Formula & Symmetry & Case & experiment & Method & Remark & Surface energy γ [J/m2] \\
\hline
(110) rock-salt PbSe surface & - & 11.0 Å thick layer & - & rVV10 & doubtful: it includes the strain energy of another functional's geometry & 0.6 \\
(11-20) rhombohedral PbSnSeTe surface & R3m & 8.9 Å thick layer & - & LAK & doubtful: it includes the strain energy of another functional's geometry & 0.1 \\
RuAl2 & I4/mmm & (100) surface, 7.9 Å film & - & PBEsol & doubtful: it includes the strain energy of another functional's geometry & 2.7 \\
(010) orthorhombic NbWSi4 surface & Cmmm & 4.0 Å thick layer & - & PBE & - & 2.2 \\
(0001) ilmenite-type LiTaO3 surface & - & 19.3 Å thick layer & - & PBEsol & doubtful: it includes the strain energy of another functional's geometry & 0.4 \\
WPdSi & Pnma & (010) surface, 3.6 Å film & - & PBE & - & 1.8 \\
(010) marcasite-type NiSb2 surface & - & 12.8 Å thick layer & - & r2SCAN & doubtful: it includes the strain energy of another functional's geometry & 0.8 \\
CuPt-ordered GaInAs2 & R3m & (11-20) surface, 8.3 Å film & - & LDA & doubtful: it includes the strain energy of another functional's geometry & 0.6 \\
Cd2MgSe3 & I-4m2 & (100) surface, 10.7 Å film & - & PBEsol & - & 0.4 \\
(110) half-Heusler MgAgSb surface & - & 11.4 Å thick layer & - & r2SCAN & doubtful: it includes the strain energy of another functional's geometry & 0.7 \\
(110) tetragonal CsKF2 surface & P4/mmm & 5.8 Å thick layer & - & PET-MAD-S 1.6 (machine-learned potential) & - & 0.1 \\
(100) tetragonal CdZn4Se5 surface & I-4m2 & 6.2 Å thick layer & - & PET-MAD-S 1.6 (machine-learned potential) & - & 0.5 \\
(001) rock-salt HfC surface & - & 16.3 Å thick layer & HfC (phase not stated): mean surface energy = 1.825 J/m² (1773 K, multiphase equilibrium) & PBE & - & 1.7 \\
(001) monoclinic Ni3In2Bi2 surface & C2/m & 10.2 Å thick layer & - & vdW-DF-C09 & - & 1.1 \\
(010) orthorhombic MgCd2S3 surface & Imm2 & 6.1 Å thick layer & - & r2SCAN & - & 0.5 \\
(010) monoclinic NbW3Ti2C6 surface & C2/m & 4.6 Å thick layer & - & PBE & doubtful: it includes the strain energy of another functional's geometry & 3.0 \\
(010) orthorhombic Ta2NbCN2 surface & Amm2 & 13.8 Å thick layer & - & PET-MAD-S 1.6 (machine-learned potential) & - & 3.2 \\
(100) monoclinic NbAs2 surface & C2/m & 12.1 Å thick layer & - & MACE-MPA-0 (machine-learned potential) & - & 1.4 \\
(110) fluorite-type CoSi2 surface & - & 9.4 Å thick layer & - & PBEsol & - & 2.0 \\
(100) orthorhombic YNiSi3 surface & Cmmm & 7.8 Å thick layer & - & PBEsol & - & 1.7 \\
(100) ThCr2Si2-type BaFe2As2 surface & - & 3.9 Å thick layer & - & PBEsol & doubtful & 1.3 \\
(11-20) rhombohedral In2Ga2AlAs5 surface & R3m & 6.2 Å thick layer & - & LDA & doubtful: it includes the strain energy of another functional's geometry & 0.7 \\
(110) rock-salt LiCl surface & - & 20.0 Å thick layer & - & SevenNet-0+D3(BJ) (machine-learned potential) & - & 0.6 \\
Fe2Ni3 & Immm & (001) surface, 6.3 Å film & - & PBE & - & 2.3 \\